gaseous Ni(OMe), name: methoxonickel by r2SCAN-D4//ωB97X-D3(BJ) (remark: not checked against measurements; a ground state's spin is unsure; not a one-electron transition, so may not be a spectrum's first strong band) => vertical detachment energy of the anion 1.33 eV
gaseous SiF3(OEt), name: ethoxytrifluorosilane by ωB97M-V//ωB97X-D3(BJ) (remark: not checked against measurements; the ion is at best metastable) => vertical detachment energy of the anion 1.65 eV